compound  symmetry  system  functional  remark  result
α-Ta2C  -  biaxial ε_∥ = +1.6%, (11-20) plane  vdW-DF-C09  doubtful  mean Fermi velocity 3.866 10⁵ m/s
CoLuC2  Amm2, orthorhombic  sheared by +2.25% between the [001] and [010] axes  r2SCAN meta-GGA  doubtful  mean Fermi velocity 2.525 10⁵ m/s
MoInZn2  P4/mmm  -  DFT (PBEsol)  doubtful  mean Fermi velocity 5.833 10⁵ m/s
Ti3Ge  Pm-3m  -  AM05  doubtful  mean Fermi velocity 2.227 10⁵ m/s
CuNiScLa  Amm2, orthorhombic  -  HSE06 hybrid DFT  doubtful  mean Fermi velocity 3.857 10⁵ m/s
Ag3Pt  Pm-3m, cubic  -  DFT (PBEsol)  -  mean Fermi velocity 8.176 10⁵ m/s; Drude plasma energy (mean over directions) 7.107 eV; resistivity times mean free path, ρλ (mean over directions) 9.454 10⁻¹⁶ Ω m²
NiLiMg2  P4/mmm, tetragonal  in the unit cell of Mg2PdNi  DFT (PBEsol)  doubtful  mean Fermi velocity 6.306 10⁵ m/s
LaRuZn  P-6m2  -  WC  doubtful  mean Fermi velocity 3.130 10⁵ m/s